Task: estimate the r2SCAN meta-GGA result for In$_2$Pb$_3$O$_5$Se (space group P4/mmm).
Answer: CBM effective mass 0.20 mₑ